Simulation summary

## hafnon (HfSiO4), interstitial titanium atom, with the pure elements as reservoirs
HSE06 hybrid DFT results
remark: a lower state may be missing; a hybrid suits this metal reservoir poorly; not checked against measurements
defect formation energy at the valence band maximum (q = -1): 10.53 eV
defect formation energy at the valence band maximum (q = -2): 16.37 eV

## [Ti(H2O)6]3+ + C5H7O2- = [Ti(C5H7O2)(H2O)4]2+ + 2 H2O (aqueous), ligand, in any protonation state: acetylacetonate
r2SCAN-D4/SMD//B3LYP-D4 with no outer waters results
remark: the same calculation in ωB97M-V/SMD missed its lab check; the method's mean absolute error on like measurements is 10.1 log units
log10 of the complex formation constant at 25 °C: 28.2

## clean α-Al2O3(0001), Cl atom (bonded to P; one of 3 alike) of intact adsorbed PCl3, coverage 0.73 per nm²
HSE06 ΔSCF on r2SCAN+rVV10 geometries results
remark: its lab check passed, but had no case like this; at best metastable, as a reacted form is lower; less sure, as electrons probably drifted into a level that the hole pulls down
EB(Cl 2p3/2) (adsorbate-free surface E_vac = 0, calibrated to one experimental line): 206.38 eV

## a-In–Ga–Zn–O with cation ratio In:Ga:Zn = 2:3:1, O atom (of a hydroxyl; neighbours In at 2.19 Å (which has 6 O), In at 2.20 Å (6 O), In at 2.32 Å (5 O); H at 1.005 Å; 1.01 Å from the defect) at interstitial H (charge +1; as a hydroxyl; nearest metals Ga at 2.6 Å, Zn at 2.6 Å, In at 2.7 Å, In at 2.7 Å and In at 2.7 Å)
r2SCAN ΔSCF results
remark: a learned potential made the glass; the structure isn't a minimum in HSE06; includes a lasting rearrangement of the glass; without the cell's charged background, about 0.2 eV higher per unit of positive charge
O 1s core-level shift (CLS) from the mean O binding energy in the pristine film: 0.89 eV

## m-ZrO2, substitutional germanium on the zirconium site paired with substitutional aluminum on the zirconium site, in its lowest form at each charge
DD-r2SCAN results
remark: not checked against measurements
algebraically smallest eigenvalue of Pij, the elastic dipole tensor, in the -3 charge state with EF at the valence-band edge (positive if the crystal expands): -6.8 eV
median eigenvalue of Pij for q = -3 and EF = Ev (positive = lattice expansion): 8.1 eV
largest principal value of the elastic dipole tensor in charge state -3 with the Fermi level at the VBM (positive for lattice expansion): 21.3 eV

## bare, unpassivated (001) surface of the C54 polymorph of TiSi2, surface Ti atom (bonded to 7 Si, and to F of the adsorbate; level with the adsorbate-free surface's top heavy atom) beside reacted SF4 (split into S (on Si and Ti), 3 × F (on Ti) and F (on Si and Ti)), coverage 0.64 per nm²
RPBE ΔSCF on r2SCAN+rVV10 geometries results
remark: its lab check passed, but had no case like this; the thin slab distorts; the surface is metastable, as it has a lower form; its calibration, in a metal, may not carry over; other products may be lower
EB(Ti 2p3/2) (EF = 0, calibrated to one experimental line): 453.88 eV

## aluminum nitride AlN, substitutional zinc on the aluminum site paired with substitutional magnesium on the aluminum site, charge 0, spin 1, about Cs symmetry, nucleus: Al with 4 N at 1.88 to 1.89 Å, 1.88 Å from the atom with the most spin, mean of 2 alike
DD-PBE0 on HSE06 geometries results
remark: the isotropic part lacks core polarization
a_iso(²⁷Al): -12.5 MHz
axial part b of the aluminum-27 hyperfine interaction (A∥ = A_iso + 2b): 0.54 MHz

## an N vacancy near the interface of Al2O3 on GaN(0001), 0.9 Å into the GaN from interface 2, the N face, (000-1), of GaN against Al2O3
r2SCAN meta-GGA results
remark: one site in one model; a metastable level in HSE06; includes a wider rearrangement of the stack; the defect moves or rebonds away from this site; an unsure charge correction; the same calculation in HSE06 missed its lab check
Fermi level position above the GaN VBM where the stable charge state changes between +3 and +2: 1.71 eV

## aqueous conversion of [Ba(C6H6O7)(H2O)8] (distorted bicapped square antiprismatic, singlet, ligand bound by 1 alcohol OH and 1 carboxyl O, protonated at carboxyl O and coordinated alcohol O) to [Ba(C6H6O7)(H2O)5] (pentagonal bipyramidal, singlet, ligand bound by 2 carboxyl O, protonated at alcohol O and carboxyl O), balanced by liquid water; ligand, in any protonation state: citrate
ωB97M-V/SMD//B3LYP-D4 with no outer waters results
remark: not checked against measurements
standard free energy change ΔG° at 25 °C: -19.8 kJ/mol

## reaction Si3H8* + F* -> SiH3SiH2SiH2* + HF* on silicon-terminated TaSi2(10-12) precovered with 15.7 F/nm², 1.53 nm² cell
rev-vdW-DF2 results
remark: the layer has a lower arrangement that the search missed; the barrier may be far too high, as the path may not begin at the reactant's lowest pose; the surface itself rearranges; the layer rearranges into a higher form than its reference, and a lower one may exist; the search may have missed a lower arrangement of the layer; may include a further rebuilding of the surface
Si–H distance in the transition state, breaking bond: 1.83 angstrom
forming H-F bond distance at the TS: 1.19 angstrom
absolute value of the transition-state imaginary frequency, frozen slab: 920 1/cm
q_Bader(ads) at the TS: -0.07 e
ZPE(TS) − ZPE(reactant state): -0.09 eV

## SiH3Cl(ads) → SiH3(ads) + Cl(ads) over EtCp-precovered (1.9 per nm²) Co/Si-terminated CoSi(100), 1.56 nm² cell
optB88-vdW//rev-vdW-DF2 results
remark: the same calculation in rev-vdW-DF2 missed its lab check on clean surfaces' barriers; it may split as it lands
barrier height from the adsorbed reactant to the transition state: 0.37 eV

## bare monoclinic HfO2(-111), C atom (bonded to O and Co, and to O of the surface) of intact adsorbed dicobalt hexacarbonyl tert-butylacetylene, coverage 0.76 per nm²
PBEsol ΔSCF on r2SCAN+rVV10 geometries results
remark: not checked against measurements; at best metastable, as a reacted form is lower; less sure, as electrons probably drifted into a level that the hole pulls down
core-level C 1s binding-energy shift (relative to C bonded to O and Co in gaseous CCTBA, a mean over 6 such atoms): -0.98 eV

## ScAl [Pm-3m], V migration by the vacancy mechanism, on Sc's site, paired with a vacancy of Sc
RPBE on r2SCAN geometries results
remark: not checked against measurements
vacancy–solute binding energy, positive for attraction: 0.16 eV

## vanadium aluminum carbide V2AlC [P63/mmc], antimony diffusing by the vacancy mechanism, on Al's site, paired with a vacancy of Al
r2SCAN meta-GGA results
local magnetic moment on Sb in the most stable configuration: 0 μB
defect relaxation volume in the ground state: 3.3 Å^3
closest Sb-V contact in the lowest-energy structure: 2.68 angstrom
closest Sb-Al contact in the lowest-energy structure: 2.89 angstrom

## gas-phase oxidative addition of CH3CH2I to IrH(CO)3 to form IrH(C2H5)I(CO)3
ωB97X-D3(BJ) results
r(C···I) in the product (cleaved bond): 3.42 angstrom
Mayer's bond order for the ruptured carbon-iodine bond in the reaction product: 0.03
d(Ir–C) of the new bond in the product: 2.16 angstrom
Mayer bond order of the new Ir-C bond in the product: 0.77
d(Ir–I) of the new bond in the product: 2.71 angstrom
Mayer bond order of the new Ir-I bond in the product: 0.61

## As_Ga near the Al2O3/In0.5Ga0.5As(110) interface, 0.9 Å into the In0.5Ga0.5As from interface 2, the lower (110) face of In0.5Ga0.5As against Al2O3, at a site bonded to 3 As + 1 O
HISS results
remark: one site in one model; shallow levels aren't counted
stable charge from the valence band maximum to the conduction band minimum of In0.5Ga0.5As: 0.00 e

## reaction WH2Cp2(g) + 20 O3(g) → W(s) + 10 CO2(g) + 6 H2(g) + 20 O2(g)
ωB97M-V with measured sublimation enthalpies results
remark: this method missed its lab check
enthalpy of reaction at 298 K: -80.62 eV

## OsAl [Pm-3m], Ru on Os's site, rich limits set by the pure elements or spontaneous vacancies, ignoring other compounds
optB86b-vdW on r2SCAN geometries results
remark: not checked against measurements
defect formation energy of dissolved Ru, Os-rich chemical potentials, bulk Ru reference: -0.51 eV
defect formation energy of dissolved Ru, Al-rich chemical potentials, bulk Ru reference: -1.25 eV

## MoP [P-6m2], N trapped at a vacancy of P, N next to 6 Mo, including the vacancy's formation, N taken from N2 gas, removed P referred to the pure element
r2SCAN meta-GGA results
remark: not checked against measurements
solution energy without ZPE correction: 2.15 eV
zero-point-corrected energy of solution ΔE_sol: 2.13 eV

## amorphous indium gallium oxide with an atomic In:Ga ratio of 2:1, O atom (bonded to 2 In and 2 Ga at 1.97 to 2.18 Å), defect-free, quenched sample 3
r2SCAN with semicore states results
remark: such values missed their lab check; a learned potential made the glass
C_Q(¹⁷O): -2.10 MHz

## hexagonal La2O3(0001) surface, bare, etch step *OH + *OH → *O + H2O(g) (H2O forming from OH and a neighbouring OH; once the site has reacted with 2 HBr), 1.20 nm² cell
RPBE//r2SCAN+rVV10 results
remark: not checked against measurements; the initial surface may have a lower form
reaction barrier: 1.22 eV

## aqueous oxidation of the Si-Si bond of SiH2(NH2)-SiH3 (a cluster model of silicon-rich nitride) by H2O2, 3 further explicit waters, etchant at 1 mol/L, multistep oxidation
ωB97M-V/C-PCM//B3LYP-D4 results
remark: this method missed its lab check
Gibbs free energy of the reactant complex relative to the separated reactants at 25 °C: 21.7 kJ/mol
Gibbs free energy of the first intermediate (bond intact) relative to the separated reactants at 25 °C: 49.5 kJ/mol
Gibbs energy of TS II relative to the separated reactants, Si–O bond formation and Si–O bond cleavage, 25 °C: 62.4 kJ/mol
second-intermediate free energy referenced to the free reactants (adduct, 25 °C): -17.9 kJ/mol
relative Gibbs energy of the post-reaction complex (25 °C, separated reactants as zero): -547.8 kJ/mol

## aqueous reaction between the OH⁻ anion and SiH(SiH3)2-H (a cluster analogue of silicon) that breaks the Si–H bond, 2 further explicit waters, etchant at 1 mol/L, associative path
ωB97M-V/SMD//B3LYP-D4 results
remark: this method missed its lab check; the change with temperature is unreliable; rough, as its top isn't a saddle
ΔG‡ at 80 °C (maximum rise in G from the reactants or any prior minimum): 61.6 kJ/mol
decadic logarithm of the Eyring–Polanyi rate per bond in s⁻¹ at 80 °C with etchant at 1 mol dm⁻³: 3.7

## magnesium oxide MgO, substitutional titanium on the magnesium site paired with substitutional lithium on the magnesium site, charge 0, spin 1/2, about Cs symmetry, nucleus: O with 1 Ti at 1.97 Å, 4 Mg at 2.08 to 2.18 Å and 1 Li at 2.24 Å, 1.97 Å from the atom with the most spin
PBEsol on HSE06 geometries results
¹⁷O hyperfine coupling (Axx + Ayy + Azz)/3: 2.31 MHz
anisotropic ¹⁷O hyperfine coupling constant b (A∥ = a + 2b): -0.58 MHz
¹⁷O nuclear quadrupole coupling e²Qq/h: 0.52 MHz
spin-up minus spin-down electron count in the atom's Voronoi cell: -0.008 electrons